Calculated properties

Q: What does r²SCAN give for orthorhombic Ag7Cu3 in Amm2?
A: The volume is 16 Å³/atom.

Task: estimate the RS-DDH result for the point defect Pt_Ge in tetragonal germanium disulfide in P4_2/nmc (1 in 8).
Answer: calculated widest gap near the Fermi level 0.558 eV and calculated gap between filled and empty levels 0.000 eV
Measurements on undoped GeS2 (phase not stated) find a band gap of 3.4 eV.

Task: estimate the r2SCAN+SOC result for the tetragonal La2AsSe(1 1 0) surface in P4/mmm (6.1 Å film) (remark: doubtful: it includes the strain energy of another functional's geometry).
Answer: surface energy 0.6 J/m2

Task: estimate the HSE result for the orthorhombic hafnium monoboride(1 0 0) surface in Cmcm (10.5 Å film).
Answer: density of states within about 0.2 eV of the Fermi level 0.307 states/eV per atom

Task: estimate the r²SCAN result for the point defect Ni_i[0] in tetragonal BaIrNiAs2 in I-4m2 (25-atom cell).
Answer: largest shift of a host atom 1.245 Å

Task: estimate the optB88-vdW result for the point defect H_i[0] in orthorhombic La3IrAu in Cmcm (30-atom cell).
Answer: density of states within about 0.4 eV of the Fermi level 0.932 states/eV per atom

Q: What does r²SCAN give for the point defect F_i[0] in monoclinic RaMn2O3 in C2/m (36-atom cell, from the pure elements)?
A: The formation energy is -3.0 eV.

Task: estimate the SCAN+rVV10 result for monoclinic SrGeV2O8 in C2/m.
Answer: calculated smallest direct gap 3.823 eV

Q: What does GGA-PBEsol give for the orthorhombic VPd11(0 1 0) surface in Cmmm (11.6 Å film)?
A: The surface energy is 1.9 J/m2.

Task: estimate the optB86b-vdW result for a freestanding sheet of monoclinic SnPtS2Se2 in Cm (2 layers) (remark: doubtful).
Answer: ionization energy 5.2 eV

Q: What does SOGGA give for the (100) surface of Rb3AuI2 in I4/mmm (5.1 Å film)?
A: The electron affinity is 1.8 eV.

Task: estimate the GGA-PBEsol result for the point defect Pd_Ru in tetragonal RuIrCo in I4mm (1 in 9).
Answer: density of states within about 0.4 eV of the Fermi level 1.235 states/eV per atom, spin polarisation near the Fermi level -3.24 %, net spin moment of the cell 9.609 μB and largest spin moment on one atom 1.074 μB